perovskite SrTiO3, (111) film at +0.5% biaxial strain, space group Cc, pseudocubic axes a ≤ b ≤ c | LDA (remark: the same calculation in r2SCAN+rVV10 missed its lab check; functionals disagree on how polar it is; the cell is polar, so this may be a frozen ferroelectric's response; r2SCAN+rVV10 missed a lab check of how strain shifts anatase's soft mode; omits the quantum motion that keeps real SrTiO3 non-polar) | a-axis soft-mode frequency 28 cm^-1 | soft TO mode frequency for E ∥ b 28 cm^-1 | soft TO mode frequency for E ∥ c 28 cm^-1 | ratio of the soft-mode dielectric strength to the ionic permittivity along a 0.16 | proportion of the ionic dielectric response along b arising from the soft phonon 0.11 | fractional soft-mode contribution to ε$_{ion}$ along c 0.11